Calculated properties

1. lead aluminum tantalum oxide Pb₂AlTaO₆ (space group P4/mmm, #123), -0.5% equibiaxial strain in (001): PBE perpendicular strain ε_⊥ along the (001) normal 0.428 %
2. Ti₂PdZn intermetallic (space group P4/mmm, #123), +1% equibiaxial strain in (001): PBEsol perpendicular strain ε_⊥ along the (001) normal -1.629 %
3. ordered HgS₀.₅Te₀.₅ (space group P4̄m2, #115), -0.5% equibiaxial strain in (001): r2SCAN perpendicular strain ε_⊥ along the (001) normal 0.734 %
4. Ti4Ni3P8 (space group P-4m2), -0.8% biaxial strain in the (001) plane: PBE perpendicular strain ε_⊥ along the (001) normal 0.784 %
5. barium titanium molybdenum oxide Ba₂TiMoO₆ (space group P4/mmm, #123), -0.5% equibiaxial strain in (001): PBE perpendicular strain ε_⊥ along the (001) normal 0.399 %
6. CGeSi₂ (space group P4̄m2, #115), +2% equibiaxial strain in (001): PBE perpendicular strain ε_⊥ along the (001) normal -1.654 %
7. lead zirconium titanium oxide Pb₂ZrTiO₆ (space group I4mm, #107), +2% equibiaxial strain in (001): PBEsol perpendicular strain ε_⊥ along the (001) normal -2.190 %
8. NaZnAs (space group P4/nmm), +1.5% biaxial strain in the (001) plane: PBEsol perpendicular strain ε_⊥ along the (001) normal -0.892 %
9. Be12Co (space group I4/mmm), -1% biaxial strain in the (001) plane: PBEsol perpendicular strain ε_⊥ along the (001) normal 0.183 %
10. indium gallium phosphide In₂GaP₃ (space group I4̄m2, #119), -3% equibiaxial strain in (001): PBEsol perpendicular strain ε_⊥ along the (001) normal 3.037 %
11. barium manganese antimonide BaMnSb₂ (space group I4/mmm, #139), -1% equibiaxial strain in (001): PBE perpendicular strain ε_⊥ along the (001) normal 0.843 %
12. WMoO6 (space group P4mm), -1.5% biaxial strain in the (001) plane: PBE (remark: doubtful) perpendicular strain ε_⊥ along the (001) normal 2.506 %
13. RbCaInP2 (space group P-4m2), +1.2% biaxial strain in the (001) plane: PBEsol perpendicular strain ε_⊥ along the (001) normal -0.659 %
14. AsFSr₂ (space group P4/mmm, #123), -1% equibiaxial strain in (001): PBEsol perpendicular strain ε_⊥ along the (001) normal 0.216 %
15. Fe₈Co₇Ni intermetallic (space group P4/mmm, #123), -3% equibiaxial strain in (001): PBE perpendicular strain ε_⊥ along the (001) normal 4.705 %
16. Ba2TiSnO6 (space group P4/mmm), +2.4% biaxial strain in the (001) plane: PBEsol perpendicular strain ε_⊥ along the (001) normal -1.447 %
17. Fe4AsPCl2 (space group P4mm), +1% biaxial strain in the (001) plane: PBE+D3(BJ) perpendicular strain ε_⊥ along the (001) normal -0.755 %
18. tantalum tungsten carbide TaWC₂ (space group P4/mmm, #123), +0.75% equibiaxial strain in (001): PBEsol perpendicular strain ε_⊥ along the (001) normal -0.236 %
19. La₂Bi intermetallic (space group I4/mmm, #139), +2.25% equibiaxial strain in (001): PBEsol perpendicular strain ε_⊥ along the (001) normal -1.441 %
20. ordered Zn₀.₅Hg₀.₅I₂ (space group P4̄m2, #115), +1.2% equibiaxial strain in (001): PBE+D3(BJ) perpendicular strain ε_⊥ along the (001) normal -1.591 %
21. nickel aluminum carbide Ni₉Al₃C (space group P4/mmm, #123), +2.4% equibiaxial strain in (001): PBE perpendicular strain ε_⊥ along the (001) normal -2.973 %
22. TiCoAgAl (space group P4mm), -1.2% biaxial strain in the (001) plane: PBEsol perpendicular strain ε_⊥ along the (001) normal 1.937 %
23. SmMn2Si2 (space group I4/mmm), -1% biaxial strain in the (001) plane: PBEsol perpendicular strain ε_⊥ along the (001) normal 0.962 %
24. AuBr (space group P42/ncm), -1.2% biaxial strain in the (001) plane: PBE+D3(BJ) perpendicular strain ε_⊥ along the (001) normal 1.550 %